DFT results

We ran TPSS on MgHfS3 [#99] and found that its calculated band gap is 0.8 eV.

When RuNi2Si6 [#164] is calculated with SevenNet-0 (machine-learned potential), the elastic constant C44 is 13.29 GPa.

When Re2S3Te [#156] is calculated with PBE+D3(BJ), the density is 8.860 g/cm³, the mean distance to the nearest neighbour is 2.445 Å, the lattice constant a is 3.227 Å, the lattice constant c is 12.39 Å and the mean distance from the Re site to its 6 nearest neighbours is 2.483 Å.

We ran DFT-LDA on Sc3GaN4 [#166] (in the Sc3InN4 lattice) and found that its hole mass (harmonic mean over directions) is 0.624 m_e.

We ran r2SCAN meta-GGA on a sheet of PbO and found that its electron affinity is 1.8 eV.

When rhombohedral graphite (carbon) [#166] ((0001)-plane biaxial strain: +1%) is calculated with DFT-LDA (remark: without LO-TO splitting), the highest zone-center phonon frequency is 1539 cm-1. Experiment gives unstrained C (diamond, Fd-3m) a highest zone-centre phonon of 1331 cm⁻¹ (Raman).

We ran DFT (PBE) on GaAlAs2 [#156] (pressure: 0.5 GPa) and found that its volume is 23 Å³/atom.

When ZrV2IrSi4 [#6] is calculated with DFT (PBEsol), the density is 7.245 g/cm³, the mean distance to the nearest neighbour is 2.459 Å, the lattice constant a is 4.836 Å, the lattice constant b is 3.781 Å, the lattice constant c is 6.240 Å and the β of the conventional cell is 90.94 °.